According to LAK on r²SCAN geometries, a Zn atom (bonded to 4 O at 1.96 to 2.14 Å) in amorphous Ga-Zn oxide (Ga:Zn = 1:5) (defect-free, quenched sample 7) (remark: such values missed their lab check; a learned potential made the glass; the sign means little, as η is near 1) has a ⁶⁷Zn quadrupole coupling constant (C_Q) of 21.9 MHz.
According to LAK on r²SCAN geometries, a Zn atom (bonded to 4 O at 1.97 to 2.00 Å) in amorphous Ga-Zn-O with Ga:Zn = 1:2 (pristine, quenched model 6) (remark: such values missed their lab check; a learned potential made the glass) has a ⁶⁷Zn quadrupole coupling constant (C_Q) of -13.9 MHz.
According to LAK on r²SCAN geometries, a Zn atom (bonded to 4 O; 3.86 Å from the defect) at an O vacancy holding one H (charge -1; as H on metal; the missing O was bonded to 4 Zn; nearest metals Zn at 1.8 Å, Zn at 1.8 Å, Zn at 2.0 Å, Zn at 2.1 Å and Zn at 2.9 Å) in amorphous In-Zn-O with In:Zn = 1:2 (remark: such values missed their lab check; a learned potential made the glass; it may ionize in a larger cell; metals trap two of the electrons, and in HSE06 such forms are almost never as stable as charge +1) has a ⁶⁷Zn quadrupole coupling constant (C_Q) of 19.9 MHz.
At the HSE06 on r²SCAN geometries level, a Zn atom (bonded to 3 O and 1 H; to 4 O without the defect; 1.68 Å from the defect) at an O vacancy holding two H (charge 0; as two H on metals; the missing O was bonded to 1 Ga and 3 Zn; nearest metals Zn at 1.9 Å, Zn at 2.0 Å, Zn at 2.5 Å, Ga at 3.2 Å and Zn at 3.3 Å) in a-In–Ga–Zn–O with cation ratio In:Ga:Zn = 2:1:3 (remark: such values missed their lab check; a learned potential made the glass) shows a ⁶⁷Zn quadrupole coupling constant (C_Q) of 12.1 MHz.
At the HSE06 on r²SCAN geometries level, a Zn atom (bonded to 4 O; 3.15 Å from the defect) at interstitial H (charge -1; as a hydroxyl; nearest metals Zn at 2.5 Å, Zn at 2.5 Å, Zn at 2.5 Å, Zn at 2.6 Å and Zn at 3.1 Å) in amorphous In-Zn-O with In:Zn = 1:5 (remark: such values missed their lab check; a learned potential made the glass; it may ionize in a larger cell; metals trap two of the electrons, and in HSE06 such forms are almost never as stable as charge +1) shows a ⁶⁷Zn quadrupole coupling constant (C_Q) of 16.2 MHz.
According to LAK on r²SCAN geometries, a Zn atom (bonded to 4 O; 2.22 Å from the defect) at interstitial H (charge +1; as a hydroxyl; nearest metals Zn at 2.2 Å, Ga at 2.3 Å, Zn at 2.4 Å, Zn at 2.6 Å and Ga at 2.6 Å) in amorphous Ga-Zn-O with Ga:Zn = 1:1 (remark: such values missed their lab check; a learned potential made the glass; the sign means little, as η is near 1) has a ⁶⁷Zn quadrupole coupling constant (C_Q) of 18.3 MHz.
At the LAK on r²SCAN geometries level, a Zn atom (bonded to 4 O; 3.89 Å from the defect) at an O vacancy (charge +2; the missing O was bonded to 2 In and 2 Zn; nearest metals Zn at 2.1 Å, Zn at 2.2 Å, In at 2.3 Å, In at 2.8 Å and In at 3.3 Å) in amorphous In-Zn-O with In:Zn = 1:1 (remark: such values missed their lab check; a learned potential made the glass) shows a ⁶⁷Zn quadrupole coupling constant (C_Q) of 27.7 MHz.
At the LAK on r²SCAN geometries level, a Zn atom (bonded to 4 O; 2.43 Å from the defect) at an O vacancy holding one H (charge -1; as H on metal; the missing O was bonded to 2 In, 1 Ga and 1 Zn; nearest metals In at 1.7 Å, Ga at 2.0 Å, In at 2.4 Å, Zn at 2.7 Å and Zn at 3.4 Å) in low-density amorphous structure of InGaZnO₄ at 4.75 grams per cubic centimetre (remark: such values missed their lab check; a learned potential made the glass; it may ionize in a larger cell; metals trap two of the electrons, and in HSE06 such forms are almost never as stable as charge +1) shows a ⁶⁷Zn quadrupole coupling constant (C_Q) of 25.9 MHz.